DFT-r2SCAN predicts that regular As-As bond + 2 F, near the Al2O3/GaAs(001) interface, As-terminated (1.0 Å into the GaAs from interface 1, the upper As-terminated (001) face of GaAs against Al2O3) (remark: one site in one model; a metastable level in HSE06; the passivant doesn't stay bonded at the defect; the defect moves or rebonds away from this site; the same calculation in HSE06 missed its lab check) has an Et − Ev (0/-1), GaAs of 0.25 eV.
HISS predicts that an As vacancy near the interface of HfO2 on Ga-terminated GaAs(001) (4.7 Å into the GaAs from interface 1, the upper cation-terminated (001) face of GaAs against HfO2, at a site bonded to 4 Ga) (remark: one site in one model; a metastable level in HSE06; the defect moves or rebonds away from this site; not converged with the cell's size; the same calculation in HSE06 missed its lab check) has an Et − Ev (-1/-2), GaAs of 1.50 eV and an Et − Ev (-2/-3), GaAs of 0.88 eV.